First-principles data

When a pair of neutral Zr and Cd atoms in vacuum (lowest-energy electronic solution found, vs. two non-interacting atoms) is calculated with scalar-relativistic r²SCAN (remark: not checked against measurements; r2SCAN's free Zr atom has a configuration that isn't the lowest in CCSD(T)), the pair interaction energy at an interatomic distance of 1.8 Å is 9.282 eV, the pair interaction energy at an interatomic distance of 2 Å is 4.126 eV, the pair interaction energy at an interatomic distance of 2.2 Å is 1.546 eV, the pair interaction energy at an interatomic distance of 2.4 Å is 0.275 eV, the pair interaction energy at an interatomic distance of 2.6 Å is -0.306 eV and the pair interaction energy at an interatomic distance of 2.8 Å is -0.526 eV.
We ran HSE06 on r²SCAN geometries on an O atom (neighbours Ga at 1.92 Å (which has 5 O), In at 2.12 Å (6 O), In at 2.12 Å (4 O); 4.43 Å from the defect) at an O vacancy holding one H (charge 0; as H on metal; the missing O was bonded to 1 In and 2 Ga; nearest metals Ga at 1.6 Å, Ga at 1.7 Å, In at 2.9 Å, Ga at 3.1 Å and Ga at 3.2 Å) in amorphous In-Ga oxide (In:Ga = 1:2) (remark: not checked against measurements; a learned potential made the glass; this form is never the stable one in HSE06) and found that its Fermi contact coupling A_iso of ¹⁷O is -48.2 MHz, its principal value of A(¹⁷O) with the smallest magnitude is -37.1 MHz, its intermediate-magnitude ¹⁷O A-tensor principal component is -37.2 MHz and its ¹⁷O hyperfine principal value (largest in magnitude) is -70.2 MHz.
When As on O's site in tetragonal BaTiO3 (P4mm) (on the 1b site with 2 Ti neighbours at a mean 2.05 Å) is calculated with r²SCAN with HSE06 band edges (remark: the perfect host is probably unstable at 0 K; a further charge may be stable; this method missed its lab check), the most positive stable charge state is 5 e and the lowest stable net charge is -1 e.
When SiIOCH(CH2N(CH3)2)(CH3)* → SiOCH(CH2N(CH3)2)(CH3)* + I* on the Ni-terminated δ-Ni2Si(100) surface (b < a < c) is calculated with r²SCAN+rVV10//rev-vdW-DF2 (remark: the same calculation in rev-vdW-DF2 missed its lab check; the saddle is mainly another motion than the bond's breaking), the forward barrier Ea,fwd, referenced to the adsorbed reactant is 0.16 eV.
When the reaction PH3(g) → PH2* + H* (dissociative adsorption; PH2 goes to the Ge atom and H to the Sn atom) at neighbouring atoms of two dimers in one row (bare Ge and bare Sn) on clean Ge(001)-2×1 (2.56 nm² cell) is calculated with transition-state theory on rev-vdW-DF2//r²SCAN+rVV10 (remark: r2SCAN+rVV10 missed its lab check on barriers), the lg(r/s⁻¹) per free surface site, gas → TS, 1 Torr, 300 °C is 1.8, the lg(r/s⁻¹) per free surface site, gas → TS, 1 Torr, 400 °C is 1.9, the lg(r/s⁻¹) per free surface site, gas → TS, 1 Torr, 500 °C is 1.9, the common logarithm of the rate constant in s⁻¹ for the adsorbed reactant to cross the barrier at 300 °C is 5.8, the common logarithm of the rate constant in s⁻¹ for the adsorbed reactant to cross the barrier at 400 °C is 6.8 and the common logarithm of the rate constant in s⁻¹ for the adsorbed reactant to cross the barrier at 500 °C is 7.5.
We ran optB88-vdW//r²SCAN+rVV10 on the reaction O-H* + Ru(tmm)(CO)3 → O-Ru(CO)3(tmm·H)* (Ru(tmm)(CO)3 = tricarbonyl(trimethylenemethane)ruthenium) at a full inhibitor layer of ethanol (bound by EtOH + OH* → C2H5O* + H2O; 5.4 per nm²), less one molecule per cell, on amorphous Al2O3 film surface with an areal OH density of 7.2/nm² (in-plane cell area 1.11 nm²) (remark: not checked against measurements; one patch of a glass that a learned potential made; the slab has a lower form) and found that its ΔETS (vs. separated reactants) is 1.86 eV, its activation energy Ea referenced to the adsorbed state is 2.80 eV, its ΔETS, inhibited minus uninhibited surface, each at its best site is 1.47 eV and its reaction energy to the adsorbed products, relative to the separated reactants is 1.22 eV.
We ran DD-r²SCAN on Si on Hf's site next to interstitial O in HfO2 (Pca21) (in its lowest form at each charge) (remark: not checked against measurements) and found that its lowest principal elastic dipole moment at charge -2 and EF = Ev (positive sign: defect expands the lattice) is -1.5 eV, its elastic dipole tensor, middle principal component, q = -2, EF at VBM, positive if the defect expands the lattice is 7.3 eV and its largest principal value of the elastic dipole tensor in charge state -2 with the Fermi level at the VBM (positive for lattice expansion) is 28.7 eV.
When the complex formed by an O vacancy and a P dopant on a Si site in α-quartz silicon dioxide (charge 0, spin 1/2, about C1 symmetry, nucleus: Si with 3 O at 1.64 Å, with the most spin) is calculated with PBEsol on HSE06 geometries (remark: the isotropic part lacks core polarization), the ²⁹Si a_iso is -922 MHz and the axial component b of the ²⁹Si hyperfine tensor (A∥ = a + 2b) is -36.0 MHz.
We ran harmonic transition-state theory on rev-vdW-DF2 on the reaction Co(iPr-amd)2* → Co(iPr-amd)* + iPr-amd* on Si-terminated CoSi2(111) (iPr-amd: N,N'-diisopropylacetamidinate) (remark: this method missed its lab check on barriers; the barrier may be far too high, as the path may not begin at the reactant's lowest pose; DFT didn't follow the whole path) and found that its log10 k_fwd (s⁻¹) at 200 °C is 1.9, its log10 k_fwd (s⁻¹) at 300 °C is 4.0, its log10 k_fwd (s⁻¹) at 400 °C is 5.4, its log10 of the reverse reaction rate per site in s⁻¹ at unit coverages and 300 °C is -19.7 and its log10 of the reactive sticking probability at 300 °C is 0.0.
We ran rev-vdW-DF2//r²SCAN+rVV10 on the etch step *MoF + *F → MoF2(g) (the Mo is an adatom, and takes F from the terrace) on Mo(110) with 0.9×10¹⁴ cm⁻² F adsorbed on the terrace (1.12 nm² slab cell) (remark: not checked against measurements) and found that its reaction energy with the adsorbed products as the final state is 0.38 eV and its reaction energy, final state the adsorbed product in its most stable form found is -0.32 eV.
We ran r2SCAN meta-GGA on MoSi2 (moly disilicide) (#139) (C11b phase, strained along the (001) normal, no lateral cell relaxation) and found that its true stress at 1.2% tensile strain is 6.13 GPa, its true stress at 3% tensile strain is 14.2 GPa, its true stress at 6% tensile strain is 24.5 GPa and its true stress at 9% tensile strain is 31.5 GPa.
When an ordered alloy formed by replacing 1 out of every 2 Al atoms with Y in AlN (aluminium nitride) (#186) (wurtzite phase, neutral AlYN2 cell with P3m1 symmetry, Y ordered in complete (0001) layers, under uniaxial tensile stress along [0001]) is calculated with HSE06 on r²SCAN geometries (remark: on a coarse k-mesh that may miss the band edges), the Eg at the highest stress reached in r2SCAN (highest filled to lowest empty state, 0 if the impurity supplies carriers) is 2.27 eV.
We ran rev-vdW-DF2 on adsorbed CH3CH2CHC on Al/Rh-terminated RhAl(110) (remark: this method missed its lab check) and found that its reaction energy of formation from gaseous CH4 and gaseous H2 is 3.59 eV.
When Co substituting for Al at the RuAl(110)/Ti-terminated TiN(111) coincidence interface (1 solute per 1.64 nm², 13:21 surface unit cell match, twist angle 11.3°, TiN strain 1.7% and -1.2%) is calculated with r2SCAN meta-GGA (remark: not checked against measurements; an idealized interface, with no sites tried inside the TiN; the conductor would break within itself first), the bulk-to-surface segregation energy (substitutional in RuAl to the TiN fracture face, negative when the surface is preferred) is 1.99 eV.
When a C atom (bonded to O and 2 C) of intact adsorbed acetone on Ru(0001)-(2×2) with 0.25 ML of O in hcp sites (surface coverage 0.99 nm⁻²) is calculated with RPBE ΔSCF on r²SCAN+rVV10 geometries, the Fermi-referenced C 1s XPS binding energy calibrated to a single measured peak is 285.71 eV.
When a Zn atom (bonded to 5 O; 3.90 Å from the defect) at an O vacancy holding one H (charge -1; as H on metal; the missing O was bonded to 3 In; nearest metals In at 1.8 Å, In at 2.0 Å, In at 2.5 Å, Zn at 2.6 Å and In at 3.6 Å) in amorphous In-Ga-Zn oxide (In:Ga:Zn = 3:1:1) is calculated with HSE06 on r²SCAN geometries (remark: such values missed their lab check; a learned potential made the glass; metals trap two of the electrons, and in HSE06 such forms are almost never as stable as charge +1), the ⁶⁷Zn C_Q is 27.8 MHz.
We ran a collision-limit estimate on ωB97M(2)//PBE0-D3(BJ) on the gas-phase reaction NbCl5(NH2Me) → NbCl5 + MeNH2 (remark: not checked against measurements) and found that its upper bound on log10(k∞/s⁻¹) at 200 °C is 4.4, its upper bound on log10(k∞/s⁻¹) at 300 °C is 6.8 and its upper bound on log10(k∞/s⁻¹) at 400 °C is 8.4.
We ran DFT (PBEsol) on the band of the antisymmetric N-H stretch of hydrogen-bonded NH2 bonded to Si (one mode per cell) at the reacting site after the step N-H* + MoCl5 → N-MoCl4* + HCl on β-Si3N4(0001) with 6.0 NH2 and 6.0 NH per nm² (1.5 nm² cell) (remark: such values missed their lab check in r2SCAN+rVV10; the product may have lower forms) and found that its harmonic frequency ω is 3400 cm⁻¹.
When ring-closed CH(SiH3)CHCHCHCH adsorbed on the silicon-terminated (10-12) face of TaSi2 is calculated with detailed balance with unit sticking on optB88-vdW//rev-vdW-DF2 (remark: the same calculation in rev-vdW-DF2 missed its lab check on binding energies; an adsorbed state has a lower form, perhaps behind a barrier; some starts fell apart, so it may be short-lived), the log10 of the desorption rate constant in s⁻¹ at 200 °C is 7.3, the log10 of the desorption rate constant in s⁻¹ at 300 °C is 9.3 and the log10 of the desorption rate constant in s⁻¹ at 400 °C is 10.6.
We ran r²SCAN+rVV10 on r²SCAN geometries on an excess La atom in non-crystalline Si2N2O (mean over the most stable site of each cell) (remark: not checked against measurements; a learned potential made the glass; the guest binds to a flaw of the glass in some cells) and found that its (3+/+) CTL above the VBM is 0.64 eV.
When wurtzite ZnO with 75% Mg on the cation sublattice (zero external stress, single Mg36Zn12O48 SQS cell, concerted ferroelectric switching via layered hexagonal geometry) is calculated with r²SCAN+rVV10 (remark: this method missed its lab check; the path passes a structure below both polar states; real films switch at far lower fields), the forward intrinsic coercive field (maximum-slope estimate from the switching path) is 13.0 MV/cm and the intrinsic coercive field from the maximum slope of the switching path, backward is 13.2 MV/cm.
When the reaction Et2S2 → C2H5S* + C2H5S* (Et2S2 = diethyl disulfide) on clean (110) facet of W (surface cell area 1.13 nm², p = 10 Pa) is calculated with transition-state theory on rev-vdW-DF2//r²SCAN+rVV10 (remark: this method missed its lab check on sticking probabilities; a lower, reacted state exists; an upper limit; no saddle was found), the log10 of the site-normalised net rate (s⁻¹) at 150 °C, parallel reactions not considered is 4.4, the log10 of the site-normalised net rate (s⁻¹) at 250 °C, parallel reactions not considered is 4.3, the log10 of the site-normalised net rate (s⁻¹) at 350 °C, parallel reactions not considered is 4.3 and the log10 of the site-normalised net rate (s⁻¹) at 450 °C, parallel reactions not considered is 4.2.
We ran transition-state theory on r²SCAN-D4//PBE0-D3(BJ) on the gas-phase reaction Zn(iPr)2 + H2O → Zn(iPr)(OH) + C3H8 (remark: not checked against measurements; the barrier from the reactants' complex may be much higher) and found that its log10 of the reaction frequency per molecule (s⁻¹) in 100 Pa of co-reactant at 200 °C is -4.4, its log10 of the reaction frequency per molecule (s⁻¹) in 100 Pa of co-reactant at 300 °C is -3.2 and its log10 of the reaction frequency per molecule (s⁻¹) in 100 Pa of co-reactant at 400 °C is -2.3.
We ran r²SCAN+rVV10//rev-vdW-DF2 on CH adsorbed on Rh(111) precovered with 6.0 CO per nm² (1.01 nm² cell) (remark: the same calculation in rev-vdW-DF2 missed its lab check on clean surfaces; the slab's lower magnetic state isn't used) and found that its reaction energy of formation from gaseous CH4 and gaseous H2 is 0.69 eV and its ΔE_ads relative to the clean surface (positive = weaker adsorption) is 0.09 eV.